4H-silicon carbide in No. 186, Si vacancy defect, 4H polytype, charge -2, spin 1, on the quasi-cubic site of Si, about Cs symmetry, nucleus: Si with 4 C at 1.83 to 1.90 Å, 1.83 Å from the atom with the most spin | DD-PBE0 on HSE06 geometries (remark: not fully relaxed; the isotropic part lacks core polarization) | A_iso(²⁹Si) 13.5 MHz | axial component b of the ²⁹Si hyperfine tensor (A∥ = a + 2b) 0.28 MHz